DFT results

With ωB97X-D3(BJ), we obtain for gaseous C6H5F (name: fluorobenzene) a net Hirshfeld charge on the F atom of -0.08 e, a Hirshfeld atomic charge of the C with no bonds to H of 0.06 e and a Hirshfeld charge on each CH group of 0.00 e.